Computed values

Si(100)-(2×1), with one NH2 and one H on each dimer, and every NH2 on the same side of the row, band of the wag of NH2 bonded to Si (mixed with the Si-N stretch of NH2 bonded to Si; 2 modes per cell) at the reacting site after the step N-H* + HfCl4 → N-HfCl3* + HCl, 1.2 nm² cell by PBEsol (remark: the product may have lower forms) → harmonic vibrational frequency (intensity-weighted average) 495 cm^-1